Compound, Symmetry, System, Functional, Remark, Overall reaction energy per atom removed [eV]
β-ZrF4(100) with one added ZrF4 unit, -, "reaction Zr* + 4 F* + 4 Si(CH3)3(OCH3)(g) → Zr(OCH3)4(g) + 4 SiF(CH3)3(g) at the added Zr atom (originally bonded to 6 F), 1.54 nm² cell", r2SCAN+rVV10, this method missed its lab check on which materials etch, 1.79
bulk CuCl crystal, F-43m, etch reaction CuCl(s) + CF3COOH(g) → Cu(CF3COO)(g) + HCl(g), HSE06-D3(BJ)//r2SCAN+rVV10, only r2SCAN+rVV10 has a lab check's verdict, 3.21
(100)-oriented β-ZrF4 surface, -, "reaction Zr* + 4 F* + DME(g) → Zr vacancy + ZrF4(DME)(g) (DME = 1,2-dimethoxyethane) at a top Zr atom (originally bonded to 6 F), 1.54 nm² cell", RPBE//r2SCAN+rVV10, not checked against measurements, 0.20
ScF3(100) (5-fold-coordinated site), -, "reaction Sc* + 3 F* + CF3COOH(g) → Sc vacancy + ScF2(CF3COO)(g) + HF(g) at a top Sc atom (originally bonded to 5 F), 1.62 nm² cell", ωB97M-V//r2SCAN+rVV10, r2SCAN+rVV10 missed its lab check on which materials etch; includes a rearrangement of the surface; the vacancy's form may be peculiar to r2SCAN+rVV10, 5.11